Computed values

An isolated sheet of In2TeSe (No. 8) (1 layer) was studied in r²SCAN+D3(BJ), where its average electron effective mass equals 0.38 m₀.

Within r²SCAN, Se substituting for P in SrPd3P (Pm) (1 in 6) is found to have a N(E) within ~0.4 eV of E_F of 0.313 states/eV per atom.

Within HSE, a neutral Al vacancy (next to 4 Al, 2 Mo, 6 Ni and 2 Ti) in TiMoNi2Al4 (Pmm2) (32-atom cell, from the pure elements) (remark: doubtful: it includes the strain energy of another functional's geometry) is found to have an E_f of 3.02 eV.

TiCoSn (No. 194) was studied in mBEEF, where its N(E) within ~0.4 eV of E_F equals 0.833 states/eV per atom.

Within HISS, an isolated sheet of ZrTi2Sn2Se10 (No. 12) (2 layers) is found to have an E_vac − E_VBM of 6.38 eV.

Within TM, O substituting for N in Ba2IrGaN (No. 123) (12.5% O) (remark: doubtful: the cells may differ in a second way, such as a distortion that only some of them made, so their differences needn't come from the stated change) is found to have a N(E) within ~0.4 eV of E_F of 0.571 states/eV per atom.

A sheet of ScBi2SbTe6 (Pm) (1 layer) was studied in rVV10 (remark: doubtful), where its E_vac − E_VBM equals 5.53 eV.

Bi substituting for Sn (site 2 of 2) in Zr2Sn3S10 (No. 164) (1 in 9) was studied in r²SCAN+D3(BJ), where its cell parameter a equals 3.678 Å, its unit-cell edge length c equals 29.55 Å, its average of the 6 shortest interatomic distances from the doping site equals 2.707 Å and its relative change in mean atomic volume equals 0.907 %.

Within revPBE0, Bi substituting for Hf in HfPt2S6 (No. 148) (1 in 4) (remark: doubtful) is found to have a calculated largest E_g near the Fermi energy of 1.252 eV, a calculated E_LUMO − E_HOMO of 1.252 eV and a cell spin magnetic moment of 1 μB.

the (101) KRh2P2 surface (No. 139) (3.7 Å film) was studied in vdW-DF3-opt1, where its N(E) within ~0.2 eV of E_F equals 0.927 states/eV per atom.

A neutral Al vacancy (site 2 of 2) in In5Al3As8 (P222) (32-atom cell) was studied in HSE, where its calculated largest E_g near the Fermi energy equals 0.963 eV and its calculated E_LUMO − E_HOMO equals 0.000 eV.

Li4CuNBr2 (Immm) was studied in r²SCAN+D4 (remark: doubtful), where its average electron effective mass equals 0.45 m₀.

Within GGA-PBEsol, the (100) Mg2B surface (No. 12) (10.8 Å film) is found to have a WF of 3.54 eV.

Within GGA-PBEsol, the (10-10) FeCo2 surface (No. 164) (10.2 Å film) is found to have a calculated band gap of 0.00 eV.

Within PBEsol+D3(BJ), Te substituting for S (site 2 of 3) in Hg2Zn2S3Se (Pm) (1 in 12) is found to have a calculated largest E_g near the Fermi energy of 0.204 eV and a calculated E_LUMO − E_HOMO of 0.204 eV.

C substituting for O (site 1 of 4) in Ba2ZnO3 (No. 15) (1 in 12) was studied in HSE, where its calculated largest E_g near the Fermi energy equals 1.790 eV, its calculated E_LUMO − E_HOMO equals 1.790 eV, its cell spin magnetic moment equals 2 μB and its max. atomic spin moment m_s equals 1.052 μB.

Ge2BiSb3Te8 (No. 6) was studied in rev-vdW-DF2, where its GeBi2Te4–GeSb2Te4 mixing energy (R-3m endmembers as reference) equals 0.561 meV/atom.

Ti2As (No. 157) was studied in N12-SX, where its N(E) within ~0.4 eV of E_F equals 0.674 states/eV per atom.

Within r²SCAN+SOC, the (110) surface of Mg4ZnIn5 (P4/mmm) (6.7 Å film) (remark: doubtful) is found to have a N(E) within ~0.2 eV of E_F of 0.465 states/eV per atom.

The (010) surface of AcCN2F (P21/m) (12.3 Å film) was studied in HISS, where its E_vac − E_CBM equals 0.90 eV.

A neutral La vacancy in La2RuZn3 (R-3m) (24-atom cell) was studied in r²SCAN-L, where its N(E) within ~0.4 eV of E_F equals 0.652 states/eV per atom.

the (100) Fe3Al4 surface (No. 139) (4.5 Å film) was studied in GGA-PBEsol, where its magnetic moment per atom equals 0.89 μB per atom.

Y2Ni2Sn (P4/mbm) was studied in SevenNet-l3i5 (machine-learned potential), where its incompressibility equals 88 GPa.

The (110) surface of HfTiTaPd (P4mm) (4.6 Å film) was studied in r²SCAN, where its WF equals 3.95 eV.